DFT results

O₃ on O-precovered Ir(111) (9.7 O/nm²), 1.03 nm² surface supercell
functional: rev-vdW-DF2
remark: this method missed its lab check on clean surfaces; the layer rearranges into a higher form than its reference, and a lower one may exist; it may split as it lands; an adsorbed state may be short-lived; the search may have missed a lower arrangement of the layer
change in adsorption energy from the clean surface (positive if weaker): 1.09 eV

anatase-type TiO₂ containing 1 oxygen vacancy and 2 Ti-site La for every 12 formula units, minimum-energy configuration among those examined, symmetry P1, at zero applied stress, ideal anatase axes ordered a ≤ b
functional: PBEsol
remark: the same calculation in r2SCAN+rVV10 missed its lab check; the anatase cell is partly reconstructed
soft-mode frequency along a: 69 cm-1
soft-mode frequency along b: 259 cm-1
soft-mode frequency along c: 268 cm-1
soft-mode share of the ionic permittivity along a: 0.09
soft-mode share of the ionic permittivity along b: 0.18
soft-mode share of the ionic permittivity along c: 0.13